Calculated properties

wurtzite magnesium telluride
functional: an optimally tuned hybrid (PBE-based)
tuned share of exact exchange at short range: 43.1 %
spread of the Wannier function that it's tuned on: 2.88 Å²

lithium zirconium nitride (P3̄m1)
functional: an optimally tuned hybrid (PBE-based)
tuned share of exact exchange at short range: 17.1 %
spread of the Wannier function that it's tuned on: 1.84 Å²

Li2WO4-IV (C2/c)
functional: an optimally tuned hybrid (PBE-based)
tuned share of exact exchange at short range: 24.7 %
spread of the Wannier function that it's tuned on: 1.08 Å²

K2PdS2 (Immm)
functional: an optimally tuned hybrid (PBE-based)
tuned share of exact exchange at short range: 28.0 %
spread of the Wannier function that it's tuned on: 2.13 Å²

La2HfN2Se2 (I4/mmm)
functional: an optimally tuned hybrid (PBE-based)
tuned share of exact exchange at short range: 30.6 %
spread of the Wannier function that it's tuned on: 3.00 Å²

AuAlTe₂ (Ibam)
functional: an optimally tuned hybrid (PBE-based)
tuned share of exact exchange at short range: 32.2 %
spread of the Wannier function that it's tuned on: 3.45 Å²

magnesium hexafluorozirconate (Fm3̄m)
functional: an optimally tuned hybrid (PBE-based)
tuned share of exact exchange at short range: 45.6 %
spread of the Wannier function that it's tuned on: 0.59 Å²

PaO₂Cl (P6₃/mmc)
functional: an optimally tuned hybrid (PBE-based)
tuned share of exact exchange at short range: 43.8 %
spread of the Wannier function that it's tuned on: 1.38 Å²

NaCuSe (P4/nmm)
functional: an optimally tuned hybrid (PBE-based)
tuned share of exact exchange at short range: 27.5 %
spread of the Wannier function that it's tuned on: 0.62 Å²

lithium metaarsenate (Pnna)
functional: an optimally tuned hybrid (PBE-based)
tuned share of exact exchange at short range: 27.2 %
spread of the Wannier function that it's tuned on: 0.80 Å²

Hg3(AsO4)I (Pc)
functional: an optimally tuned hybrid (PBE-based)
tuned share of exact exchange at short range: 30.3 %
spread of the Wannier function that it's tuned on: 2.67 Å²

STO (R3̄c)
functional: an optimally tuned hybrid (PBE-based)
tuned share of exact exchange at short range: 22.4 %
spread of the Wannier function that it's tuned on: 1.25 Å²

Ruddlesden–Popper Cs2SnI2Cl2 (I4/mmm)
functional: an optimally tuned hybrid (PBE-based)
tuned share of exact exchange at short range: 48.3 %
spread of the Wannier function that it's tuned on: 2.56 Å²

Mg₂AlTaO₆ (R3)
functional: an optimally tuned hybrid (PBE-based)
tuned share of exact exchange at short range: 31.2 %
spread of the Wannier function that it's tuned on: 0.94 Å²

zinc-blende indium(III) phosphide
functional: an optimally tuned hybrid (PBE-based)
tuned share of exact exchange at short range: 21.7 %
spread of the Wannier function that it's tuned on: 3.44 Å²

BaPa₂O₆ (P3̄m1)
functional: an optimally tuned hybrid (PBE-based)
tuned share of exact exchange at short range: 24.3 %
spread of the Wannier function that it's tuned on: 1.47 Å²

BaSrScNbO₆ (I4̄)
functional: an optimally tuned hybrid (PBE-based)
tuned share of exact exchange at short range: 23.2 %
spread of the Wannier function that it's tuned on: 1.72 Å²

K3Au3Bi2 (R-3m)
functional: an optimally tuned hybrid (PBE-based)
tuned share of exact exchange at short range: 25.0 %
spread of the Wannier function that it's tuned on: 4.94 Å²

Ba₃ZnON₂ (P4/mmm)
functional: an optimally tuned hybrid (PBE-based)
tuned share of exact exchange at short range: 12.7 %
spread of the Wannier function that it's tuned on: 2.56 Å²

silver sulphide (Cmcm)
functional: an optimally tuned hybrid (PBE-based)
tuned share of exact exchange at short range: 21.0 %
spread of the Wannier function that it's tuned on: 2.64 Å²

RbSc(SO₄)₂ (R3̄)
functional: an optimally tuned hybrid (PBE-based)
tuned share of exact exchange at short range: 40.3 %
spread of the Wannier function that it's tuned on: 3.15 Å²

Hf₂TiN₄ (Fd3̄m)
functional: an optimally tuned hybrid (PBE-based)
tuned share of exact exchange at short range: 16.2 %
spread of the Wannier function that it's tuned on: 1.83 Å²

double perovskite Sr₂InSbO₆
functional: an optimally tuned hybrid (PBE-based)
tuned share of exact exchange at short range: 25.1 %
spread of the Wannier function that it's tuned on: 1.08 Å²

mercury(II) bromide iodide (Pmmn)
functional: an optimally tuned hybrid (PBE-based)
tuned share of exact exchange at short range: 39.6 %
spread of the Wannier function that it's tuned on: 2.40 Å²